Crystal; Space group; Method; K0 [GPa]
triclinic ZrSnSe4 (zirconium tin selenide); P-1; r2SCAN+D3(BJ); 31
trigonal Mo2Al intermetallic; P-3m1; PET-MAD-S 1.6 (machine-learned potential); 217
Cs2RbMnO4; Imm2; MACE-MPA-0 (machine-learned potential); 20
BaAg2SiSTe3; P1; SevenNet-0 (machine-learned potential); 24
rhombohedral BaSrIn2I6 (barium strontium indium iodide); R3; r²SCAN; 13
tetragonal Zr4CoPt intermetallic; I422; PET-OMat-S (machine-learned potential); 124
monoclinic In3Al2P5 (indium aluminum phosphide); C2; MACE-MPA-0+D3(BJ) (machine-learned potential); 89
orthorhombic Ag4CuPd5 intermetallic; Amm2; EAM (force field); 146